{"compound": "GaAl₅N₆", "space_group": "#6", "method": "DFT-PBEsol", "formation enthalpy [eV per atom]": -1.35}
{"compound": "ZnSc2O4", "space_group": "Fd-3m", "method": "MACE-MPA-0 (machine-learned potential)", "formation enthalpy [eV per atom]": -3.06}